Simulation summary

At the RPBE level, an isolated Mn adatom on Cu(110) under 1.5% biaxial compressive strain (remark: the same calculation in r2SCAN+rVV10 missed its lab check on metal adatoms) shows an adsorption energy relative to the free atom (negative = bound) of -2.416 eV. According to GGA-PBEsol, an isolated Ag adatom on Ru(0001) under 3% biaxial compressive strain (remark: the same calculation in r2SCAN+rVV10 missed its lab check on metal adatoms) has an adsorption energy relative to the free atom (negative = bound) of -2.897 eV. According to GGA-PBEsol, a bismuth adatom on osmium (0001) (remark: the same calculation in r2SCAN+rVV10 missed its lab check on metal adatoms) has an adsorption energy relative to the free atom (negative = bound) of -4.650 eV. At the r2SCAN+rVV10 level, a single Zn adatom on monolayer MoSe2 (remark: this method missed its lab check on metal adatoms) shows an adsorption energy relative to the free atom (negative = bound) of -0.201 eV. At the r2SCAN+rVV10 level, a single Fe adatom on W(100) (remark: this method missed its lab check on metal adatoms; the program warned about an electronic state; the slab's magnetism may be an artefact) shows an adsorption energy relative to the free atom (negative = bound) of -4.926 eV. At the HSE06+D3(BJ)//r2SCAN+rVV10 level, a single Ge adatom on bare InAs(110) (remark: not checked against measurements) shows an adsorption energy relative to the free atom (negative = bound) of -2.584 eV. According to r2SCAN+rVV10, an isolated Au adatom on Ni(111) under 1.5% biaxial tensile strain (remark: this method missed its lab check on metal adatoms) has an adsorption energy relative to the free atom (negative = bound) of -3.629 eV. According to GGA-PBEsol, an isolated Co adatom on 2 ML of pseudomorphic Ti on Ta(110) (remark: the same calculation in r2SCAN+rVV10 missed its lab check on metal adatoms; functionals disagree on its spin; the added element's arrangement is assumed) has an adsorption energy relative to the free atom (negative = bound) of -5.520 eV. At the RPBE level, a single Ag adatom on two layers of pseudomorphic Ag on Pt(111) (remark: the same calculation in r2SCAN+rVV10 missed its lab check on metal adatoms; the added element's arrangement is assumed) shows an adsorption energy relative to the free atom (negative = bound) of -1.586 eV. At the r2SCAN+rVV10 level, a Cr monomer on bare TaC(100) (remark: this method missed its lab check on metal adatoms) shows an adsorption energy relative to the free atom (negative = bound) of -1.890 eV. According to r2SCAN+rVV10, a tungsten adatom on zirconium (0001) (remark: this method missed its lab check on metal adatoms; functionals disagree on its spin; the slab's magnetism may be an artefact) has an adsorption energy relative to the free atom (negative = bound) of -5.256 eV. According to RPBE, a single Pt adatom on bare RuO2(110) (remark: the same calculation in r2SCAN+rVV10 missed its lab check on metal adatoms; the slab's magnetism may be an artefact) has an adsorption energy relative to the free atom (negative = bound) of -2.617 eV. At the r2SCAN+rVV10 level, a single Pt adatom on Au(111) (remark: this method missed its lab check on metal adatoms) shows an adsorption energy relative to the free atom (negative = bound) of -4.202 eV. According to r2SCAN+rVV10, a bismuth adatom on aluminum (100) (remark: this method missed its lab check on metal adatoms) has an adsorption energy relative to the free atom (negative = bound) of -3.311 eV. According to RPBE, an isolated Zn adatom on TiN(111) with F adsorbed at full coverage on the would-be N sites of the next layer (remark: the same calculation in r2SCAN+rVV10 missed its lab check on metal adatoms; an idealized termination) has an adsorption energy relative to the free atom (negative = bound) of -0.023 eV. At the r2SCAN+rVV10 level, a single Fe atom adsorbed on monolayer 1T-PtSe2 (remark: this method missed its lab check on metal adatoms; may depend on the cell and k-mesh) shows an adsorption energy relative to the free atom (negative = bound) of -2.176 eV. At the GGA-PBEsol level, a single Na adatom on Ir(100) (remark: the same calculation in r2SCAN+rVV10 missed its lab check on metal adatoms) shows an adsorption energy relative to the free atom (negative = bound) of -3.052 eV. According to rev-vdW-DF2, one Ag adatom on a diamond(111) surface whose top C atoms each carry one H (remark: the same calculation in r2SCAN+rVV10 missed its lab check on metal adatoms) has an adsorption energy relative to the free atom (negative = bound) of -0.292 eV. At the r2SCAN+rVV10 level, an adsorbed Sb monomer on the p(2×2) buckled-dimer phase of clean Si(100) (remark: not checked against measurements; the adatom is metastable, as it's lower once it enters or rearranges the surface) shows an adsorption energy relative to the free atom (negative = bound) of -2.995 eV. According to rev-vdW-DF2, a single adatom of Nb on a one-layer-thick WSe2 sheet (remark: the same calculation in r2SCAN+rVV10 missed its lab check on metal adatoms; a closer site of lower spin may have been missed; the adatom is metastable, as it's lower once it enters or rearranges the surface) has an adsorption energy relative to the free atom (negative = bound) of -1.993 eV. At the GGA-PBEsol level, a single Ge adatom on Rh(111) (remark: not checked against measurements) shows an adsorption energy relative to the free atom (negative = bound) of -5.519 eV. According to GGA-PBEsol, a lone sulfur adatom on otherwise adsorbate-free β-Si3N4(0001) (remark: not checked against measurements; the adatom is metastable, as it's lower once it enters or rearranges the surface; the surface is metastable, as it has a lower form) has an adsorption energy relative to the free atom (negative = bound) of -4.149 eV. According to HSE06+D3(BJ)//r2SCAN+rVV10, a B monomer on bare GaN(10-10) (remark: not checked against measurements; the adatom is metastable, as it's lower once it enters or rearranges the surface) has an adsorption energy relative to the free atom (negative = bound) of -4.846 eV. At the HSE06+D3(BJ)//r2SCAN+rVV10 level, a single Mn adatom on monolayer MoS2 under 1.5% of biaxial tension (remark: the same calculation in r2SCAN+rVV10 missed its lab check on metal adatoms; functionals disagree on its spin) shows an adsorption energy relative to the free atom (negative = bound) of -1.147 eV. At the r2SCAN+rVV10 level, an iron adatom on silver (100) (remark: this method missed its lab check on metal adatoms) shows an adsorption energy relative to the free atom (negative = bound) of -2.619 eV. According to r2SCAN+rVV10, an individual Au atom on the (110) surface of V (remark: this method missed its lab check on metal adatoms; the slab's magnetism may be an artefact) has an adsorption energy relative to the free atom (negative = bound) of -4.516 eV. At the GGA-PBEsol level, a single Ge adatom on monolayer MoTe2 (remark: not checked against measurements; functionals disagree on its spin) shows an adsorption energy relative to the free atom (negative = bound) of -1.470 eV. At the HSE06+D3(BJ)//r2SCAN+rVV10 level, a H monomer on bare InP(110) (remark: not checked against measurements) shows an adsorption energy relative to the free atom (negative = bound) of -1.988 eV. According to rev-vdW-DF2, a Sb monomer on bare NiAl(110) (remark: not checked against measurements) has an adsorption energy relative to the free atom (negative = bound) of -3.655 eV. At the HSE06+D3(BJ)//r2SCAN+rVV10 level, a Nb monomer on bare MgO(100) (remark: the same calculation in r2SCAN+rVV10 missed its lab check on metal adatoms) shows an adsorption energy relative to the free atom (negative = bound) of -1.821 eV. At the GGA-PBEsol level, a single N adatom on monolayer 1T-PtS2 (remark: not checked against measurements; the adatom is metastable, as it's lower once it enters or rearranges the surface) shows an adsorption energy relative to the free atom (negative = bound) of -2.944 eV. At the rev-vdW-DF2 level, a single Co adatom on monolayer h-BN under 1.5% of biaxial tension (remark: the same calculation in r2SCAN+rVV10 missed its lab check on metal adatoms; a closer site of lower spin may have been missed) shows an adsorption energy relative to the free atom (negative = bound) of -0.619 eV.